Computed values

DFT-r2SCAN run on orthorhombic Ti2TaNb3 (Cmmm) (remark: without LO-TO splitting) finished: highest optical phonon frequency at Γ = 215 1/cm
DFT-r2SCAN run on tetragonal Pb4SSe2Te (P4/mmm), (001) plane strained biaxially by -1% (remark: without LO-TO splitting) finished: highest optical phonon frequency at Γ = 175 1/cm
RPA@r2SCAN run on hexagonal TiPtGe (P-6m2) finished: E_form = -0.78 eV per atom
DFT-HSE06 run on tetragonal NbMo7 (P4/mmm) finished: theoretical energy gap = 0.00 eV